crystal	system	theory	remark	total energy referenced to the AbA BcB-stacked structure (both at -2 V/nm) [meV per unit cell]	total energy referenced to the AbA BcB-stacked structure (both at -1 V/nm) [meV per unit cell]	total energy referenced to the AbA BcB-stacked structure (both at -0.4 V/nm) [meV per unit cell]	total energy referenced to the AbA BcB-stacked structure (both at 0 V/nm) [meV per unit cell]	total energy referenced to the AbA BcB-stacked structure (both at 0.4 V/nm) [meV per unit cell]	total energy referenced to the AbA BcB-stacked structure (both at 1 V/nm) [meV per unit cell]
parallel bilayer of H-MoTe2 midway between AbA BcB and AbA CaC stacking	sites lettered from the bottom, anions in capitals, in an applied vertical field D/ε0, positive upward, atoms held fixed	LDA	not checked against measurements	27.13	26.78	26.56	26.40	26.24	25.99